DFT results

formula  space group  method  result
Sc-Pt compound Sc4Pt3  R-3, No. 148  r2SCAN  real dielectric function ε_1(633 nm) -5.4; dielectric loss factor ε″ at 633 nm wavelength 13
Cr-Ni-Al compound CrNi9Al2  P4/mmm, No. 123  r2SCAN  interband contribution to ε_2 at 0.5 eV 60; interband contribution to ε_2 at 0.75 eV 58; interband contribution to ε_2 at 1 eV 61; interband contribution to ε_2 at 1.25 eV 65; interband contribution to ε_2 at 1.5 eV 50; interband contribution to ε_2 at 2 eV 29
Cu-Pt-Al compound Cu2PtAl  I-4m2, No. 119  r2SCAN  real dielectric function ε_1(633 nm) -11; dielectric loss factor ε″ at 633 nm wavelength 13
scandium magnesium antimonide (ScMgSb)  P4/nmm, No. 129  r2SCAN  volume-specific absorption cross-section σ_abs/V of a small sphere in H₂O (400–700 nm) 11 μm²/μm³; volume-specific absorption cross-section σ_abs/V of a small sphere in H₂O (700–1350 nm) 4.3 μm²/μm³
Ca-Rh-Al compound Ca2RhAl  R3m, No. 160  r2SCAN+rVV10  avg. Bader charge (Ca) 1.06 e; avg. Bader charge (Rh) -3.22 e; avg. Bader charge (Al) 1.10 e
Y2CoAuAl4  Amm2  r2SCAN  average imaginary part of the interband relative permittivity (800–2500 nm) 24
Na3Cd3ReO8  R-3m  r2SCAN  E above hull 63 meV atom⁻¹; E_coh 4.05 eV per atom; crystal density 5.81 g/cm3; energy of formation including the spin-orbit interaction -1.600 eV per atom
barium plutonium bromide (BaPuBr4)  C2/c, No. 15  r2SCAN+rVV10  cell volume per atom 32.7 Å^3/atom
Sc-Co-Ni-Ga compound Sc2CoNiGa  Imm2, No. 44  r2SCAN  total magnetic moment per atom 0.00 μ_B/atom
Ni-Pd-Pt compound Ni6Pd5Pt  Immm, No. 71  r2SCAN  bulk resistivity times mean free path along the axis where the product is largest 7.20 ×10⁻¹⁶ Ω m²; spin polarisation of the current 24 %
K2NiP2  Cmcm  r2SCAN shifted to the HSE06 gap  computed absorption onset energy minus bandgap 0.27 eV; threshold energy for direct absorption of 10 per micrometer 2.42 eV; optical absorption coefficient for vertical transitions at a wavelength of 589 nm 0.51 per μm; theoretical maximum power conversion efficiency of a 0.5 μm thick solar cell from direct absorption 18.4 %
Rb2NbOCl5  I4mm  r2SCAN+rVV10  enthalpy of formation -2.16 eV per atom
C9H6O2  P-1  r2SCAN+rVV10  shortest H–O distance 1.01 angstrom; shortest C–H distance 1.07 angstrom; distance between nearest carbon atoms 1.21 angstrom; shortest C–O distance 1.24 angstrom
cesium barium arsenide (CsBaAs)  Pnma, No. 62  r2SCAN+rVV10  shortest Ba–As distance 3.26 angstrom; shortest Cs–As distance 3.70 angstrom
rubidium americium iodide (RbAmI6)  P-1, No. 2  r2SCAN+rVV10  electron DOS mass m_de 2.9 m_e; effective DOS N_c (T = 300 K) 1.3e+20 cm^-3; energy separation to the next conduction band of the same spin 1.15 eV; E_CBM(opposite spin) − E_CBM 1.17 eV; hole effective mass 1.2 m_e; valence band DOS mass 1.6 m_e
Li-Yb-Cd compound LiYb3Cd2  P-3m1, No. 164  r2SCAN  average imaginary part of the interband relative permittivity (800–2500 nm) 35